Simulation summary

According to DFT-PBEsol, Ti6O [P-31m] (+3.6% uniaxial strain along [0001], other dimensions held) has a calculated energy gap of 0.00 eV.
At the DFT-r2SCAN level, Cd2Zn3Se3Te2 [#160] ((11-20)-plane biaxial strain: -0.5%) shows a calculated energy gap of 0.50 eV.
At the AK13 level, the magnesium mercury zinc sulfide MgHgZn2S4 [#121] shows a calculated energy gap of 2.92 eV.
According to B3PW91, the barium palladium oxide BaPdO3 [#186] (under uniaxial strain of +1.2% in the [11-20] direction) has a calculated energy gap of 3.58 eV.